crystal & space group & case & theory & calculated E$_{gap}$ [eV] & experiment \\
\hline
Sr2IrO4 & I4/mmm & at 15 GPa & rev-vdW-DF2 & 0.00 & Sr2IrO4 (I41/acd) at ambient pressure: band gap = 0.62 eV (approximate value) \\
C10H10Cl2CdN6O2 & P-1 & +1.2% biaxial strain in the (001) plane & LAK & 3.00 & - \\
CaNiF$_{6}$ & #148 & - & DFT (PBEsol) & 1.52 & - \\
Pb2Te3 & P1 & - & HLE16 & 1.06 & - \\